compound	space group	theory	mean electron mass [m_e]
K2TiH6	P-62m	HSE06	2.18
AgAl3P2Se2	No. 115	vdW-DF3-opt1	0.40